DFT results

With PBE, we obtain for a neutral Sb antisite on the P site (Sb$_{\mathrm{P}}$) in Ga$_2$PSb (P$\bar{4}$m2) (32 atoms/cell) an average outward breathing displacement of the defect's nearest neighbours of 0.216 Å and a max. displacement of host atoms of 0.217 Å.
With r2SCAN, we obtain for a neutral Nb antisite on the Hf site (Nb$_{\mathrm{Hf}}$) (site 1 of 2) in Hf$_3$NbC$_4$ (hafnium niobium carbide) (R$\bar{3}$m) (32 atoms/cell) an average outward breathing displacement of the defect's nearest neighbours of -0.028 Å and a max. displacement of host atoms of 0.030 Å.
With r2SCAN, we obtain for a neutral N vacancy (site 1 of 8) in SiGe5N8 (Pm) (28-atom cell) an average outward breathing displacement of the defect's nearest neighbours of -0.095 Å and a max. displacement of host atoms of 0.275 Å.
Calculations on a neutral Ga-on-In antisite in InGaSe2 (P4/mmm) (32-atom cell) with PBEsol yield an average outward breathing displacement of the defect's nearest neighbours of -0.038 Å and a max. displacement of host atoms of 0.040 Å.
With PBEsol, we obtain for a neutral S vacancy in Cd2SSe (P-4m2) (under +3% of biaxial strain in the (001) plane, 32-atom cell) an average outward breathing displacement of the defect's nearest neighbours of -0.219 Å and a max. displacement of host atoms of 0.681 Å.
Calculations on a neutral Cu antisite on the Se site (Cu$_{\mathrm{Se}}$) in lanthanum copper oxyselenide (P4/nmm) (32 atoms/cell) with r2SCAN yield an average outward breathing displacement of the defect's nearest neighbours of -0.107 Å and a max. displacement of host atoms of 0.114 Å.
Calculations on a neutral Mo vacancy in A15 Mo3Si (Pm-3n) (32-atom cell) with PBE yield an average outward breathing displacement of the defect's nearest neighbours of -0.041 Å and a max. displacement of host atoms of 0.145 Å.
Calculations on a neutral Ti antisite on the Mn site (Ti$_{\mathrm{Mn}}$) (site 2 of 2) in Ti-Mn-Be-Os compound Ti$_8$Mn$_4$Be$_3$Os (Pm$\bar{3}$m) (32 atoms/cell) with PBE yield an average outward breathing displacement of the defect's nearest neighbours of 0.079 Å and a max. displacement of host atoms of 0.079 Å.
With PBEsol, we obtain for a neutral O vacancy (6-fold site) in hexagonal La2O3 (P-3m1) (under +1.5% of biaxial strain in the (0001) plane, 30-atom cell) an average outward breathing displacement of the defect's nearest neighbours of 0.071 Å and a max. displacement of host atoms of 0.071 Å.
With PBE, we obtain for a neutral missing Al atom (V$_{\mathrm{Al}}$) (site 2 of 3) in Ba-Sr-Al compound BaSrAl$_8$ (C2/m) (30 atoms/cell) an average outward breathing displacement of the defect's nearest neighbours of -0.109 Å and a max. displacement of host atoms of 0.216 Å.
With r2SCAN, we obtain for a neutral As antisite on the Os site (As$_{\mathrm{Os}}$) in marcasite-type OsAs$_2$ (24 atoms/cell) an average outward breathing displacement of the defect's nearest neighbours of 0.113 Å and a max. displacement of host atoms of 0.161 Å.
Calculations on a neutral missing O atom (V$_{\mathrm{O}}$) in Ba$_2$OTe (C2/m) (biaxial ε$_∥$ = +0.75%, (11$\bar{2}$0) plane in the ordered lattice's basis, cell size 36 atoms) with PBE yield an average outward breathing displacement of the defect's nearest neighbours of 0.217 Å and a max. displacement of host atoms of 0.264 Å.
Calculations on a neutral missing Hg atom (V$_{\mathrm{Hg}}$) in Cr3Si-type HgTi$_3$ (32 atoms/cell) with PBE yield an average outward breathing displacement of the defect's nearest neighbours of -0.018 Å and a max. displacement of host atoms of 0.019 Å.
Calculations on a neutral missing Nb atom (V$_{\mathrm{Nb}}$) in NbMoSe$_4$ (niobium molybdenum selenide) (P$\bar{6}$m2) (24 atoms/cell) with rev-vdW-DF2 yield an average outward breathing displacement of the defect's nearest neighbours of 0.007 Å and a max. displacement of host atoms of 0.075 Å.
With PBEsol, we obtain for a neutral B antisite on the P site (B$_{\mathrm{P}}$) (site 2 of 4) in GaAlB$_2$P$_4$ (P3m1) (32 atoms/cell) (remark: doubtful: the result may have an error that comes from the set-up or the analysis) an average outward breathing displacement of the defect's nearest neighbours of -0.145 Å.
Calculations on a neutral Si antisite on the Ir site (Si$_{\mathrm{Ir}}$) in Ti$_3$IrSi$_4$ (titanium iridium silicide) (Pm) (32 atoms/cell) with r2SCAN yield an average outward breathing displacement of the defect's nearest neighbours of 0.000 Å and a max. displacement of host atoms of 0.299 Å.
With PBE, we obtain for a neutral missing As atom (V$_{\mathrm{As}}$) (site 2 of 3) in Nb$_2$AsP (Cm) (36 atoms/cell) an average outward breathing displacement of the defect's nearest neighbours of -0.004 Å and a max. displacement of host atoms of 0.057 Å.
Calculations on a neutral Pd vacancy in FePd (P63/mmc) (36-atom cell) with PBEsol yield an average outward breathing displacement of the defect's nearest neighbours of -0.044 Å and a max. displacement of host atoms of 0.046 Å.
With PBE, we obtain for a neutral missing Al atom (V$_{\mathrm{Al}}$) in α-sodium aluminate (52 atoms/cell) an average outward breathing displacement of the defect's nearest neighbours of 0.168 Å and a max. displacement of host atoms of 0.182 Å.
With PBE, we obtain for a neutral In antisite on the Al site (In$_{\mathrm{Al}}$) (site 2 of 3) in In$_2$GaAl$_3$N$_6$ (indium gallium aluminum nitride) (P3m1) (36 atoms/cell) an average outward breathing displacement of the defect's nearest neighbours of 0.207 Å and a max. displacement of host atoms of 0.233 Å.
Calculations on a neutral Fe antisite on the Zr site (Fe$_{\mathrm{Zr}}$) in C15 Fe$_2$Zr (Fd$\bar{3}$m) (24 atoms/cell) with PBE yield an average outward breathing displacement of the defect's nearest neighbours of -0.038 Å and a max. displacement of host atoms of 0.131 Å.
Calculations on a neutral Se antisite on the Ga site (Se$_{\mathrm{Ga}}$) (next to 1 Ga and 3 Se) in Ga$_2$SeS (P6$_3$mc) (biaxial ε$_∥$ = -1.5% on (0001), 32 atoms/cell) with PBE+D3(BJ) yield an average outward breathing displacement of the defect's nearest neighbours of 0.241 Å and a max. displacement of host atoms of 1.164 Å.
With PBE, we obtain for a neutral missing Ti atom (V$_{\mathrm{Ti}}$) (site 1 of 2) in HfTiN$_2$ (hafnium titanium nitride) (P2/m) (24 atoms/cell) an average outward breathing displacement of the defect's nearest neighbours of 0.099 Å and a max. displacement of host atoms of 0.133 Å.
Calculations on a neutral Ni-on-Co antisite in CoNiSi4 (R-3m) (24-atom cell) with PBEsol yield an average outward breathing displacement of the defect's nearest neighbours of 0.026 Å and a max. displacement of host atoms of 0.026 Å.